Computed values

MgTe doped to 10^19.4 cm⁻³ with nitrogen and grown at 300 °C in 10^0 bar of hydrogen with the anion chemical potential a fraction 0.31 of the way from the anion-poor to the anion-rich limit; VASP (PBEsol with hybrid band edges) (remark: an upper limit); log10 of the p-type carrier density in 1/cm³ 0.0000
CuI:Na ([Na] = 10^17 cm⁻³, growth temperature 350 °C, anion share 0.7); HSE (33% exact exchange) defect energies in mass action; log10 of the p-type carrier density in 1/cm³ 19.96; log₁₀ solid solubility (cm⁻³) 14.64; chemical potential excess over saturation 0.292 eV
SnS grown in a hydrogen ambient (10^−4 bar, 380 °C, anion share 1) with Na at a doping level of 10^19.7 cm⁻³ and given a post-growth anneal at 350 °C; VASP (PBEsol) (remark: hydrogen from H2 or its compound with the anion, whichever gives it the lower chemical potential); log10 of the p-type carrier density in 1/cm³ 19.72; log₁₀ solid solubility (cm⁻³) 20.27; chemical potential excess over saturation -0.192 eV
GaSe:Be ([Be] = 10^18.31 cm⁻³, growth temperature 620 °C, anion share 1); VASP (PBEsol); log10 of the p-type carrier density in 1/cm³ 17.78; log10(compensating charge concentration [cm^-3]) 15.25; chemical potential excess over saturation 0.232 eV
CuI, doped with 10^15.1 cm⁻³ S, grown at 200 °C with anion share 0.68; VASP (PBEsol with hybrid band edges); log10 of the p-type carrier density in 1/cm³ 18.51; acceptor level E_A 0.327 eV; log10(compensating charge concentration [cm^-3]) 16.53; log₁₀ solid solubility (cm⁻³) 16.20; chemical potential excess over saturation -0.0518 eV
niobium-doped WS2 containing 25 mol% MoS2, with a dopant concentration of 10^20.5 cm⁻³, grown at 1100 °C and anion share 0.85; our DFT code (r²SCAN); log10 of the p-type carrier density in 1/cm³ 20.50; acceptor level E_A 0.107 eV; chemical potential excess over saturation -0.285 eV
GeSi:Ga (50% Si, N_Ga = 10^19.5 cm⁻³, T_growth = 820 °C); our DFT code (r²SCAN); log10 of the p-type carrier density in 1/cm³ 19.50; chemical potential excess over saturation -0.494 eV
crystal of CuScO2 with magnesium doping of 10^18.3 per cm³, thermally annealed at 600 °C following 600 °C growth at anion share 0.2 and copper share 0.5 under hydrogen at 10^−1.5 bar; VASP (PBEsol with hybrid band edges) (remark: hydrogen from H2 or its compound with the anion, whichever gives it the lower chemical potential); log10 of the p-type carrier density in 1/cm³ 17.48; log10(compensating charge concentration [cm^-3]) 16.86; chemical potential excess over saturation -0.254 eV
4H polytype of SiC containing 10^19.5 Al dopant atoms/cm³ after growth at 1550 °C in a 10^0 bar hydrogen ambient with anion share 1; VASP (PBEsol) (remark: hydrogen from H2 or its compound with the anion, whichever gives it the lower chemical potential); log10 of the p-type carrier density in 1/cm³ 18.75; acceptor level E_A 0.160 eV; chemical potential excess over saturation -0.400 eV
aluminum-doped 4H-SiC with a doping concentration of 10^17 cm⁻³, annealed at 1200 °C after growth at 1700 °C, an anion share of 1 and a hydrogen pressure of 10^−1 bar; VASP (PBEsol with hybrid band edges) (remark: hydrogen from H2 or its compound with the anion, whichever gives it the lower chemical potential); log10 of the p-type carrier density in 1/cm³ 15.26; log10(compensating charge concentration [cm^-3]) 12.89; chemical potential excess over saturation -1.66 eV
GaP incorporating 30% GaAs and 10^18.3 magnesium atoms per cm³, grown at 1000 °C with anion share 0.9 under a hydrogen pressure of 10^−1 bar and subsequently heat-treated at 550 °C; our DFT code (r²SCAN); log10 of the p-type carrier density in 1/cm³ 18.21; acceptor level E_A 0.0337 eV; log10(compensating charge concentration [cm^-3]) 15.76; log₁₀ solid solubility (cm⁻³) 19.12; chemical potential excess over saturation -0.369 eV
4H-SiC with aluminum and germanium doping concentrations of 10^20.2 and 10^19.8 cm^-3, respectively, grown at 2075 °C and anion share 0.9; HSE06 defect energies in mass action; log10 of the p-type carrier density in 1/cm³ 19.22; log10(compensating charge concentration [cm^-3]) 17.46; chemical potential excess over saturation 0.0422 eV
silver-doped SnSe containing 10 mol% SnS, with a dopant concentration of 10^18.55 cm⁻³, grown at 400 °C and anion share 0.85; our DFT code (r²SCAN); log10 of the p-type carrier density in 1/cm³ 19.62
GaAs, doped with 10^17.4 cm⁻³ Be, grown at 600 °C with anion share 0.5; HSE (33% exact exchange) defect energies with PBEsol corrections in mass action; log10 of the p-type carrier density in 1/cm³ 17.36
AlSb:Zn ([Zn] = 10^18.7 cm⁻³, growth temperature 680 °C, anion share 0.5); our DFT code (r²SCAN); log10 of the p-type carrier density in 1/cm³ 18.70; log10(compensating charge concentration [cm^-3]) 12.58; chemical potential excess over saturation -0.640 eV
GaSb incorporating 40% AlSb and 10^19.35 zinc atoms per cm³, grown at 695 °C with anion share 0 under a hydrogen pressure of 10^−4 bar and subsequently heat-treated at 350 °C; our DFT code (r²SCAN); log10 of the p-type carrier density in 1/cm³ 19.35; log₁₀ solid solubility (cm⁻³) 20.20; chemical potential excess over saturation -0.375 eV
SnSe grown in a hydrogen ambient (10^−4 bar, 500 °C, anion share 1) with Na at a doping level of 10^18.1 cm⁻³ and given a post-growth anneal at 350 °C; VASP (PBEsol with hybrid band edges); log10 of the p-type carrier density in 1/cm³ 19.03; log10(compensating charge concentration [cm^-3]) 14.04; log₁₀ solid solubility (cm⁻³) 20.05; chemical potential excess over saturation -0.471 eV
Ge, doped with 10^20.22 cm⁻³ Ga, grown at 800 °C; HSE (25% exact exchange in Si, 33% in Ge) defect energies with mass action; log10 of the p-type carrier density in 1/cm³ 20.22; chemical potential excess over saturation -0.303 eV
4H-SiC, doped with 10^18.5 cm⁻³ Ga, grown at 1525 °C with anion share 0.8; HSE06 defect energies in mass action; log10 of the p-type carrier density in 1/cm³ 16.60; log10(compensating charge concentration [cm^-3]) 14.05; log₁₀ solid solubility (cm⁻³) 18.17; chemical potential excess over saturation 0.223 eV
ZnTe:Li ([Li] = 10^17.65 cm⁻³, growth temperature 600 °C, anion share 1); VASP (PBEsol); log10 of the p-type carrier density in 1/cm³ 18.46; acceptor level E_A 0.0447 eV; log₁₀ solid solubility (cm⁻³) 20.29; chemical potential excess over saturation -0.692 eV
carbon-doped GaP with a dopant concentration of 10^18.1 cm⁻³, annealed at 500 °C after growth at 1000 °C, an anion share of 0 and a hydrogen pressure of 10^−2 bar; HSE (33% exact exchange) defect energies in mass action; log10 of the p-type carrier density in 1/cm³ 17.96
SiGe:Ga (20% Ge, N_Ga = 10^19.5 cm⁻³, T_growth = 600 °C); VASP (PBEsol with hybrid band edges); log10 of the p-type carrier density in 1/cm³ 19.50; log10(compensating charge concentration [cm^-3]) 14.19; chemical potential excess over saturation 0.181 eV
InSe:Cd ([Cd] = 10^17.35 cm⁻³, growth temperature 650 °C, anion share 0.6); VASP (PBEsol with hybrid band edges); log10 of the p-type carrier density in 1/cm³ 0.6371; log10(compensating charge concentration [cm^-3]) 18.01; log₁₀ solid solubility (cm⁻³) 18.80; chemical potential excess over saturation -0.408 eV
WS2, doped with 10^20.7 cm⁻³ Nb, grown at 600 °C with anion share 0; our DFT code (r²SCAN); log10 of the p-type carrier density in 1/cm³ 20.70; acceptor level E_A 0.110 eV; chemical potential excess over saturation 0.476 eV
WS2 incorporating 5% MoS2 and 10^20.6 tantalum atoms per cm³, grown at 800 °C with anion share 0.7 under a hydrogen pressure of 10^−4 bar and subsequently heat-treated at 675 °C; VASP (PBEsol) (remark: hydrogen from H2 or its compound with the anion, whichever gives it the lower chemical potential); log10 of the p-type carrier density in 1/cm³ 20.60; acceptor level E_A 0.109 eV; chemical potential excess over saturation -0.147 eV
silicon containing 10^19.8 boron atoms per cm³, grown in a 10^−2 bar hydrogen atmosphere at 1000 °C and then heat-treated at 375 °C; HSE (25% exact exchange in Si, 33% in Ge) defect energies with mass action; log10 of the p-type carrier density in 1/cm³ 19.80; chemical potential excess over saturation 0.255 eV
magnesium-doped GaAs containing 30 mol% AlAs, with a dopant concentration of 10^18 cm⁻³, grown at 800 °C and anion share 0.5; HSE (33% exact exchange) defect energies in mass action; log10 of the p-type carrier density in 1/cm³ 17.88; log10(compensating charge concentration [cm^-3]) 13.58; chemical potential excess over saturation -0.218 eV
BAs grown in a hydrogen ambient (10^−1 bar, 1600 °C, anion share 1) with Mg at a doping level of 10^15.7 cm⁻³ and given a post-growth anneal at 1000 °C; VASP (PBEsol); log10 of the p-type carrier density in 1/cm³ 17.63; acceptor level E_A 0.0849 eV; log10(compensating charge concentration [cm^-3]) 14.92; log₁₀ solid solubility (cm⁻³) 13.33; chemical potential excess over saturation 0.881 eV
tantalum-doped WS2 containing 20 mol% MoS2, with a dopant concentration of 10^20.55 cm⁻³, grown at 1100 °C and anion share 0.7; our DFT code (r²SCAN); log10 of the p-type carrier density in 1/cm³ 20.55; chemical potential excess over saturation -0.210 eV
InAs incorporating 47% GaAs and 10^19.3 magnesium atoms per cm³, grown at 500 °C with anion share 0.2 under a hydrogen pressure of 10^−1 bar and subsequently heat-treated at 400 °C; VASP (PBEsol); log10 of the p-type carrier density in 1/cm³ 19.29; log10(compensating charge concentration [cm^-3]) 17.1; chemical potential excess over saturation 0.120 eV
WSe2, doped with 10^20.7 cm⁻³ Ta, grown at 900 °C with anion share 0.5; VASP (PBEsol); log10 of the p-type carrier density in 1/cm³ 20.70; log₁₀ solid solubility (cm⁻³) 21.10; chemical potential excess over saturation -0.256 eV
MoS2, doped with 10^20.7 cm⁻³ Ta and 10^17.8 cm⁻³ F, grown at 600 °C with anion share 1 and 10^−4 bar of hydrogen, annealed at 600 °C; VASP (PBEsol with hybrid band edges) (remark: hydrogen from H2 or its compound with the anion, whichever gives it the lower chemical potential); log10 of the p-type carrier density in 1/cm³ 20.70; acceptor level E_A 0.190 eV; chemical potential excess over saturation 0.577 eV